Computed values

Crystal; Symmetry; Case; Theory; Result
Mo4TcAs4; I4/m; -; r2SCAN+rVV10; "mass per unit volume 8.67 g cm⁻³; E_compound − E_competing phases 34 meV atom⁻¹; E_coh per atom 5.05 eV atom⁻¹; total DOS at the Fermi energy 0.43 per eV per atom"
AlGeAsO6; Pc; -; G0W0@r2SCAN; quasi-particle gap from single-shot GW 4.28 eV
Cd14TiTe16; P-42m; (103) surface; r2SCAN; E_surf 0.31 J m⁻²
Lu4Sn3O12; P-1; carriers: electrons; HSE06; "minimum eigenvalue of the electron effective mass tensor at the HSE06 level 0.35 mₑ; HSE06 electron effective mass along the heaviest direction 0.42 mₑ; assured electron density-of-states effective mass (HSE06) 0.38 mₑ; HSE06 Fermi surface complexity factor for electrons 1; assured Nv*K* for electrons (HSE06) 1; min[E_CB2(k) − E_CB1(k)] for k near the CBM (HSE06) 2.2 eV"